{"formula": "bare Cu(111)", "case": "reaction Ru(tmm)(CO)3 → Ru(tmm)(CO)2* + CO* (Ru(tmm)(CO)3 = tricarbonyl(trimethylenemethane)ruthenium) at a full inhibitor layer of isopropanol (bound by iPrOH → C3H7O* + ½ H2; 3.4 per nm²), 1.48 nm² cell, gas at 10 Pa", "xc": "transition-state theory on rev-vdW-DF2//r²SCAN+rVV10", "remark": "not checked against measurements; from a constrained structure, not a true saddle; the inhibitors move aside, over an unknown barrier; the top may be a constrained point on the way into the layer; with estimated vibrations", "log10 of the rate constant of the reaction from the adsorbed state in s⁻¹ (250 °C)": -2.7, "log10 of the reverse rate constant in s⁻¹ (250 °C)": 8.7, "log10 of the forward rate per site in s⁻¹, ignoring the reverse reaction (250 °C)": -13.1}